Simulation summary

1. cubic STO, In atom occupying a Ti lattice site, μ$_i$ = μ$_i$(pure element) for every species: HSE06 (remark: a hybrid suits this metal reservoir poorly; not checked against measurements) formation energy with Fermi level in mid gap 6.40 eV, most stable charge with Fermi level in mid gap -1 e, formation energy with Fermi level at valence band top (charge -1) 8.06 eV
2. rutile stannic oxide in P4$_2$/mnm, No. 136, Re atom occupying a Sn lattice site, μ$_i$ = μ$_i$(pure element) for every species: rev-vdW-DF2 with HSE06 band edges (remark: not checked against measurements) formation energy with Fermi level in mid gap -0.85 eV, most stable charge with Fermi level in mid gap 2 e
3. tungstenite (tungsten disulphide) in P6$_3$/mmc, No. 194, Cd atom occupying a W lattice site, μ$_i$ = μ$_i$(pure element) for every species: HSE06 (remark: a hybrid suits this metal reservoir poorly; not checked against measurements) formation energy with Fermi level in mid gap 5.77 eV, most stable charge with Fermi level in mid gap -1 e, formation energy with Fermi level at valence band top (charge 0) 6.25 eV, formation energy with Fermi level at valence band top (charge -1) 6.56 eV, formation energy with Fermi level at valence band top (charge -2) 7.67 eV
4. monoclinic Al$_7$GaN$_8$ in Cm, No. 8, Ti atom occupying an Al lattice site, at the 4b lattice site of an ordered alloy, with 4 nitrogen neighbours averaging 1.89 Å from the site, atoms exchanged with the pure elemental phases: HSE06 (remark: a hybrid suits this metal reservoir poorly; not checked against measurements) formation energy with Fermi level in mid gap 0.26 eV, most stable charge with Fermi level in mid gap 1 e, formation energy with Fermi level at valence band top (charge +1) -2.36 eV, formation energy with Fermi level at valence band top (charge 0) 1.15 eV, formation energy with Fermi level at valence band top (charge -1) 6.03 eV
5. 4H-silicon carbide, Ag atom occupying a Si lattice site, Wyckoff site 2b, CN = 4 (C), d$_{avg}$ = 1.89 Å, elemental reservoirs: r²SCAN with HSE06 band edges (remark: not converged with the cell's size; not checked against measurements) formation energy with Fermi level in mid gap 6.78 eV, most stable charge with Fermi level in mid gap 0.00 e
6. GeSi3 in P-4m2, In on Si's site, an ordered alloy, on the 2g site with 2 Si + 2 Ge neighbours at a mean 2.38 Å, with the pure elements as reservoirs: rev-vdW-DF2 with HSE06 band edges (remark: not checked against measurements) formation energy with Fermi level in mid gap 1.27 eV, most stable charge with Fermi level in mid gap -1 e
7. bixbyite In2O3 in Ia-3, Gd on In's site, on the 24d site with 6 O neighbours at a mean 2.19 Å, with the pure elements as reservoirs: HSE06 (remark: the guest's 4f shell is frozen; not checked against measurements) formation energy with Fermi level in mid gap -4.50 eV, most stable charge with Fermi level in mid gap 0.00 e, formation energy with Fermi level at valence band top (charge 0) -4.50 eV
8. monoclinic gallium(III) oxide, F in an interstitial position, μ$_i$ = μ$_i$(pure element) for every species: rev-vdW-DF2 with HSE06 band edges (remark: a lower state may be missing; not checked against measurements) formation energy with Fermi level in mid gap 0.32 eV, most stable charge with Fermi level in mid gap -1 e